First-principles data

1. MgP2 (P4_32_12): r2SCAN phosphorus 3p occupation number per atom 3.9, occupied P 3p band center relative to the valence band maximum -2.85 eV
2. ordered Ta0.5Nb0.5Pd (P4/mmm): r2SCAN shear modulus 72.7 GPa, Young's modulus 196 GPa, Poisson's coefficient ν 0.35, density 12.6 g cm⁻³, incompressibility K 213 GPa, AU 4.6
3. ZnNiCoZr (F-43m): r2SCAN ΔHf -0.33 eV/atom
4. CuNiNb (Imm2): r2SCAN Ni NQCC (absolute value) 10.3 MHz, highest-frequency Ni NQR line 5.85 MHz, electric field gradient Vzz at Cu 1.91 ×10²¹ V/m², quadrupole asymmetry parameter for copper 0.31, Cu NQCC (absolute value) 10.1 MHz, highest-frequency Cu NQR line 5.15 MHz
5. NpLi2Cs3Br9 (P-3m1): r²SCAN+U shortest Li–Br distance 2.48 Å, shortest Np–Br distance 2.77 Å, shortest Cs–Br distance 3.77 Å
6. Nb3N2 (R-3c): r2SCAN average QTAIM atomic volume of Nb 14.2 Å3, average QTAIM atomic volume of N 9.8 Å3
7. Y2Ga3Ge (Pmm2): r2SCAN L* value 81, CIELAB a* -1, yellowness (b*) 8, C* 8
8. InCu2Lu2 (P4/mbm): r2SCAN bulk modulus 86 GPa
9. Al2Mg2Se3S2 (P-3m1): r²SCAN+rVV10 shifted to the HSE06 gap calculated absorption threshold measured from the band-gap energy 1.07 eV, E_onset (direct absorption, α = 10/μm) 4.47 eV, direct optical absorption coefficient α at λ = 589 nm 0.00 per μm, η_max of an ideal 0.5 μm thick solar cell (direct transitions only) 3.9 %
10. GaAu3Sr2 (Pmm2): r2SCAN second-order elastic constant C11 55.1 GPa, second-order elastic constant C12 40.1 GPa, second-order elastic constant C13 33.7 GPa, second-order elastic constant C22 103 GPa, second-order elastic constant C23 73.1 GPa, second-order elastic constant C33 103 GPa
11. Ca2MgAg3Ga4 (P-4m2): r2SCAN electric field gradient Vzz at Ca 1.61 ×10²¹ V/m², quadrupole asymmetry parameter for calcium 0.26, Ca NQCC (absolute value) 1.59 MHz, highest-frequency Ca NQR line 0.337 MHz, electric field gradient Vzz at Mg -0.59 ×10²¹ V/m², quadrupole asymmetry parameter for magnesium 0.00
12. Tl3ICl2 (Immm): r²SCAN+rVV10 calculated minimum direct band gap with spin-orbit coupling 1.89 eV